{"compound": "clean TiC(100) surface with an adsorbed Zn_3 cluster", "system": "adsorption only, no surface reaction", "method": "RPBE", "remark": "the same calculation in r2SCAN+rVV10 missed its lab check", "energy of the heaped or upright form less the flat-lying form [eV]": 0.09}
{"compound": "clean NiAl(110) surface with an adsorbed Zn_6 cluster", "system": "most stable cluster geometry obtained, surface reaction not included", "method": "r2SCAN+rVV10", "remark": "this method missed its lab check; a larger cell may hold a lower, longer shape", "binding energy per atom against isolated adatoms (positive if bound) [eV]": 0.16, "energy to detach one atom as an isolated adatom [eV]": 0.22, "energy per atom relative to the bulk metal [eV]": 0.01, "binding energy per atom against free atoms (positive if bound) [eV]": 1.67, "energy to split into adsorbed clusters of 4 and 2 atoms [eV]": 0.60, "energy to split into adsorbed clusters of 3 and 3 atoms [eV]": 0.55}
{"compound": "InGaZnO₄ in the amorphous state", "system": "O atom (bonded to 1 Ga and 3 Zn; 3.96 Å from the defect) at an O vacancy holding one H (charge -1; as H on metal; the missing O was bonded to 1 Ga and 3 Zn; nearest metals Zn at 1.6 Å, Zn at 1.8 Å, Ga at 1.9 Å, Zn at 2.0 Å and In at 3.4 Å)", "method": "r²SCAN", "remark": "not checked against measurements; a learned potential made the glass; metals trap two of the electrons, and in HSE06 such forms are almost never as stable as charge +1; without the cell's charged background, about 0.2 eV higher per unit of positive charge; with the core hole its sign may differ", "initial-state O 1s binding-energy shift (relative to its element's mean in the defect-free film) [eV]": 0.07, "initial-state O 1s binding-energy shift (relative to the same atom without the defect) [eV]": -0.12}
{"compound": "cubic rhodium aluminide", "space_group": "Pm3̄m, no. 221", "system": "bound Br–vacancy pair, with the vacancy on the Rh site,, Br coordination: 8 Al + 6 Rh, vacancy E_f included, Br ref.: HBr with H₂ evolved, Rh ref.: pure element", "method": "RPBE on rescaled r2SCAN geometries", "remark": "not checked against measurements", "solution energy (without zero-point energy) [eV]": 6.25, "solution energy (with zero-point energy from r2SCAN) [eV]": 6.25}
{"compound": "Ga-vacancy defect near the interface of a pseudomorphically strained In₀.₅Ga₀.₅As epilayer on InP(001)", "system": "depth 8.1 Å in In₀.₅Ga₀.₅As from interface 1, 4 As nearest neighbours", "method": "r²SCAN", "remark": "one site in one model; a broken-symmetry spin state; the same calculation in HSE06 missed its lab check", "effective correlation energy U (charge -2) [eV]": 0.33}
{"compound": "wurtzite AlN", "space_group": "P63mc", "system": "Sc on Al's site next to Si on Al's site, charge 0, spin 1/2, about C1 symmetry, nucleus: Al with 4 N at 1.87 to 1.90 Å, 5.29 Å from the atom with the most spin", "method": "DD-PBE0 on HSE06 geometries", "quadrupole coupling eQVzz/h of ²⁷Al [MHz]": 2.55, "net spin on the atom (in its Voronoi cell) [electrons]": 0.007}
{"compound": "In₂O₃ in the amorphous state", "system": "In atom (bonded to 5 O; to 6 O without the defect; 2.52 Å from the defect) at an O vacancy (charge +2; the missing O was bonded to 3 In; nearest metals In at 2.1 Å, In at 2.2 Å, In at 2.5 Å, In at 3.4 Å and In at 3.8 Å)", "method": "r²SCAN", "remark": "such values missed their lab check, which had only other elements; a learned potential made the glass", "quadrupole coupling C_Q of ¹¹⁵In [MHz]": 276, "field-gradient asymmetry η": 0.58}
{"compound": "beta-gallium oxide", "system": "S-H pair (S_O–Hᵢ), 3-fold Ga-coordinated O site, mean distance 1.91 Å, total magnetic moment 0 μB for q = +3 and 1 μB for q = +2", "method": "HISS", "remark": "a lower electronic state was found; one charge is never the lowest (negative U); the pair isn't bound at some charges; such values missed their lab check", "relaxation energy (charge +3, from the geometry of charge +2) [eV]": 3.56}
{"compound": "aqueous-phase B–O bond breaking in the BF₂-OSi(OH)₃ borosilicate-glass cluster model by anionic HF₂⁻ with NH₄⁺", "system": "explicit solvation by 3 extra waters, 1 molar etchant in preassociated form, associative channel", "method": "PBE0-D3(BJ)/SMD//B3LYP-D4", "remark": "this method missed its lab check", "Gibbs energy of the reactant complex relative to the separated reactants (25 °C) [kJ/mol]": 2.6, "Gibbs energy of the first intermediate relative to the separated reactants (adduct, 25 °C) [kJ/mol]": -63.0, "Gibbs energy of the second transition state relative to the separated reactants (H transfer, 25 °C) [kJ/mol]": -0.8, "Gibbs energy of the second intermediate relative to the separated reactants (adduct, 25 °C) [kJ/mol]": -27.1, "Gibbs energy of the product complex relative to the separated reactants (25 °C) [kJ/mol]": -74.3}
{"compound": "fluorinated monoclinic ZrO2(-111), with 18.0 F per nm²", "system": "top Zr atom (originally bonded to 6 F; already out on the surface, 6.4 Å from its lattice site) carrying 4 CF3COO (the surface has 4 F fewer), in a rebuilt form of the surface, 1.33 nm² cell", "method": "r2SCAN+rVV10", "remark": "crowded by its periodic images; includes a rearrangement of the surface; the surface has many rebuilt forms, and lower ones may exist; the surface is metastable, as it has a lower form", "Bader charge of the Zr atom [e]": 2.86, "total Bader charge of the ligands [e]": -2.84, "outward displacement of the Zr atom [Å]": -0.42, "length of the Zr atom's shortest bond to the surface [Å]": 2.13, "number of the Zr atom's remaining bonds to the surface": 2}
{"compound": "gaseous SiCl(CH3)(OH)2", "method": "ωB97X-D3(BJ)", "dipole moment [D]": 0.97}
{"compound": "orthorhombic molybdenum mononitride", "space_group": "Pnma, no. 62", "system": "Re incorporated on the Mo sublattice, chemical potentials bounded by the elemental phases or spontaneous vacancy formation, competing compounds not considered", "method": "PBEsol on r2SCAN geometries", "remark": "not checked against measurements; the perfect host can distort, which makes this less sure", "solution energy (Mo-rich, Re from bulk Re) [eV]": 1.37, "solution energy (N-rich, Re from bulk Re) [eV]": 0.30}
{"compound": "hexagonal lanthanum oxide", "space_group": "P3̄m1, no. 164", "system": "Si-vacancy pair (Si_La–Vac_O), charge +2, spin 1/2, on the O site with 6 La at a mean 2.73 Å, about Cs symmetry, nucleus: Si with 4 O at 1.65 to 1.68 Å, part of the defect, 6.0 Å from the atom with the most spin", "method": "DD-PBE0 on HSE06 geometries", "remark": "the isotropic part lacks core polarization", "isotropic ²⁹Si hyperfine coupling a [MHz]": 1.08, "axial ²⁹Si hyperfine coupling b (A∥ = a + 2b) [MHz]": -0.21}
{"compound": "the gas-phase protolysis MoOCl3 + N2H4 → MoO(NH2NH)Cl2 + HCl", "method": "transition-state theory with Eckart tunneling on PW6B95-D3(BJ)//ωB97X-D3(BJ)", "remark": "the same calculation in ωB97M-V missed its lab check on rates; overstated, as the saddle lies below the reactants", "log10 of the rate constant in cm³ molecule⁻¹ s⁻¹ (100 °C, high-pressure limit)": -12.9, "log10 of the rate constant in cm³ molecule⁻¹ s⁻¹ (200 °C, high-pressure limit)": -13.4, "log10 of the rate constant in cm³ molecule⁻¹ s⁻¹ (300 °C, high-pressure limit)": -13.8, "log10 of the rate constant in cm³ molecule⁻¹ s⁻¹ (400 °C, high-pressure limit)": -14.0}
{"compound": "Mo", "space_group": "Im-3m", "system": "randomly placed Br atoms on Mo sites, 3.0 per 100 lattice sites, atoms at rest, averaged over directions", "method": "r2SCAN + Kubo-Greenwood on PBEsol geometries", "residual resistivity [μΩ cm]": 29.5, "residual resistivity per defect concentration [μΩ cm per % of sites]": 9.8}
{"compound": "diamond-cubic germanium", "space_group": "Fd3̄m, no. 227", "system": "Mn on a lattice site, at the measured lattice, charge -1, spin 2, about Cs symmetry, nucleus: Ge with 4 Ge at 2.43 to 2.46 Å, 4.01 Å from the atom with the most spin, mean of 2 alike", "method": "PBEsol on HSE06 geometries", "net spin on the atom (in its Voronoi cell) [electrons]": 0.016}